Simulation summary

## bare C54-TiSi2(001), surface Ti atom (bonded to 8 Si, and to N of the adsorbate; 0.2 Å above the adsorbate-free surface's top heavy atom; one of 3 alike) beside reacted Ta(NMe2)5 (split into C8H24N4Ta (on Si and Ti) and C2H6N (on Ti)), coverage 0.64 per nm²
RPBE ΔSCF on r2SCAN+rVV10 geometries results
remark: its lab check passed, but had no case like this; the thin slab distorts; the surface is metastable, as it has a lower form; other products may be lower
Ti 2p3/2 CLS relative to the substrate component: 0.83 eV

## clean TiN(100), surface Ti atom (bonded to 5 N and H, and to C of the adsorbate; 0.1 Å below the adsorbate-free surface's top heavy atom) beside intact adsorbed (benzene)(1,3-cyclohexadiene)ruthenium, θ = 0.86 nm⁻²
r2SCAN ΔSCF on r2SCAN+rVV10 geometries results
remark: its lab check passed, but had no case like this; partly dissociated, with a bond stretched by over 18%
Ti 2p3/2 CLS relative to the substrate component: 0.21 eV
initial-state contribution to the Ti 2p3/2 core-level shift relative to the substrate peak: 0.30 eV
Ti 2p3/2 XPS shift due to final-state effects, measured from the substrate's own peak: -0.09 eV